Computed values

HfPt2S3Se3 (Cm, No. 8), sheet, thickness of 3 layers
functional: rVV10
remark: doubtful
ionization potential: 5.7 eV

Zr3TaN (Pm-3m, No. 221)
functional: r2SCAN
cell parameter a: 4.493 Å
ρ: 8.579 g/cm³
⟨dNN⟩: 2.433 Å
average distance from Zr to its 2 nearest neighbors: 2.247 Å

Ga2Al3PAs4 (Imm2), (100) surface, 8.0 Å film
functional: HSE06
EA: 4.0 eV

La2PtPd (R-3m, No. 166)
functional: r²SCAN+SOC
remark: doubtful: it includes the strain energy of another functional's geometry
formation energy: -1.0 eV per atom

YBiO2I2 (P4mm, No. 99), neutral I vacancy (V_I) (next to 1 Bi, 8 I, 4 O and 4 Y), 24-atom cell, μi = μi(pure element)
functional: optB86b-vdW
remark: doubtful: it includes the strain energy of another functional's geometry
formation enthalpy: 3.8 eV

Rb2Li4Ac2BiSb3 (Cm, No. 8)
functional: HSE06
Debye temperature ΘD from the average sound velocity: 198.3 K

Cs2RhF4Cl2(100) surface (I4/mmm, No. 139), film thickness 13.8 Å
functional: r2SCAN
maximum site-projected spin moment: 0.664 μ_B

Nb2CrFe3(10-10) surface (P63/mmc, No. 194), film thickness 4.2 Å
functional: PBEsol+DMFT
maximum PM-phase persistent d-shell moment: 1.143 μ_B
largest instantaneous d-shell magnetic moment: 2.133 μ_B
mass enhancement factor: 1.921

GaAl3PSb3 (R3m)
functional: PBEsol
B0: 57 GPa

SiO2 (Ibam, No. 72), Ir dopant on a Si site (Ir_Si) (site 1 of 2), doped with 16.7% iridium
functional: LAK
computed energy gap between occupied and unoccupied states: 0.842 eV

Ca3AuIn3SiGe (P-6, No. 174)
functional: MS2
computed energy band gap: 0.0 eV

WTiO4 (Pmc21)
functional: LDA
DOS near EF (about ±0.4 eV): 0.465 states/eV per atom

CaCd2 (P63/mmc, No. 194), Na dopant on a Ca site (Na_Ca), site fraction 1/12
functional: PET-OMAD-S (machine-learned potential)
substitution energy E_sub: 0.7 eV

Ba4PdZn3 (Pmm2)
functional: HISS
DOS near EF (about ±0.4 eV): 0.686 states/eV per atom

Y2Zr2O7(010) surface (C2/m, No. 12), film thickness 14.1 Å
functional: HSE12
computed min. direct gap: 5.681 eV

Au2Al, (001) film, ~11 Å thick, outermost Au replaced by Zn
functional: PBEsol
⟨dNN⟩: 2.679 Å
vertical distance between the top and bottom atoms: 9.111 Å
separation between a replacement atom and the closest atom in the rest of the thin film: 2.719 Å

In5GaN6 (P2), Zn substituting for In (site 2 of 3), 1 in 10
functional: vdW-DF
remark: doubtful
total spin magnetic moment of the cell: 0.000 μ_B
maximum site-projected spin moment: 0.000 μ_B

KHgSe, (001) film, ~7 Å thick, indexed on the ordered crystal's axes
functional: r2SCAN
ionization potential: 3.4 eV

Ba2RhNi2(11-20) surface (R-3m, No. 166), film thickness 6.3 Å
functional: HSE06
remark: doubtful: it includes the strain energy of another functional's geometry
surface formation energy: 0.8 J/m2

TaRh (Pmma), W substituting for Ta (site 1 of 2), 1 in 12
functional: r²SCAN+SOC
remark: doubtful: it includes the strain energy of another functional's geometry
substitution energy E_sub: 0.7 eV

ScHfRhZn (P4mm)
functional: PET-OMat-S (machine-learned potential)
formation energy: -0.6 eV per atom

MnPt2Se6, neutral Se-on-Pt antisite in a sheet, 27-atom cell
functional: sX-LDA
remark: doubtful
EA: 5.5 eV

GaAl2B2As5(11-20) surface (R3m, No. 160), film thickness 3.8 Å
functional: rev-vdW-DF2
ionization potential: 5.4 eV

Sc4Pd2Ag(0001) surface (R-3m, No. 166), film thickness 14.8 Å
functional: MGGAC
work function Φ: 2.8 eV

NaAuGe (Imm2, No. 44), neutral Ge vacancy (V_Ge), cell size N_atoms = 24
functional: r2SCAN
DOS near EF (about ±0.4 eV): 0.289 states/eV per atom

ZrNb3C2N2(110) surface (P4/mmm, No. 123), film thickness 11.1 Å
functional: PET-OMat-S (machine-learned potential)
surface formation energy: 1.1 J/m2

LiTl (Pm-3m), (110) surface, 16.9 Å film
functional: HSE06
remark: doubtful: it includes the strain energy of another functional's geometry
surface formation energy: 0.6 J/m2

ordered In0.25Ga0.5Al0.25P(11-20) surface (P3m1, No. 156), film thickness 9.8 Å
functional: HLE17
ionization potential: 6.7 eV

LaBiO2Br2 (P4mm, No. 99)
functional: SevenNet-l3i5+D3(BJ) (machine-learned potential)
mean atomic volume: 21 Å3/atom

ordered Hg0.5Zn0.5S (Pmc21, No. 26), Cu dopant on a Zn site (Cu_Zn), site fraction 1/8
functional: HSE06
computed widest gap in the density of states around EF: 1.396 eV
computed energy gap between occupied and unoccupied states: 0.000 eV

IrGa2(10-10) surface (P-62m, No. 189), film thickness 6.1 Å
functional: LDA
remark: doubtful: it includes the strain energy of another functional's geometry
surface formation energy: 1.7 J/m2

Ba2AgSi(11-20) surface (R3m, No. 160), film thickness 6.8 Å
functional: r²SCAN+SOC
DOS near EF (about ±0.2 eV): 0.456 states/eV per atom